Simulation summary

LaY3Se4 (P63/mmc) by r2SCAN+rVV10 → average La Bader charge 1.30 e, average Y Bader charge 1.71 e, average Se Bader charge -1.61 e
Ti4Ru5Ge (P4/mmm, No. 123) by r2SCAN → mean interband ε″ (800–2500 nm) 20
HfZr2TiN (P4/mmm, No. 123) by r2SCAN → ρλ along the worst axis 13.1 ×10⁻¹⁶ Ω m²
FeBrF3 (P21) by r2SCAN+U+rVV10 → volume 16.6 Å^3/atom
Mg3RhIn3 (P63/mmc) by r2SCAN → Rh 4d partial density of states at the Fermi level per eV per Rh atom 0.48, In 5s partial density of states at the Fermi level per eV per In atom 0.094, In 5p partial density of states at the Fermi level per eV per In atom 0.43
La6PdAl2 (P-62m) by r2SCAN → ρλ along the worst axis 49.4 ×10⁻¹⁶ Ω m²
Ti6Ru7Al16 (Fm-3m, No. 225) by r2SCAN → EFG tensor eigenvalue V_zz for Ti 5.19 ×10²¹ V/m², η_Q(Ti) 0.00, abs(C_Q) for Ti 31.0 MHz, Ti NQR frequency ν_NQR (highest line) 6.64 MHz
Y2CoRu3 (R-3m) by r2SCAN → EFG tensor eigenvalue V_zz for Ru 3.77 ×10²¹ V/m², η_Q(Ru) 0.39, abs(C_Q) for Ru 41.9 MHz, Ru NQR frequency ν_NQR (highest line) 12.2 MHz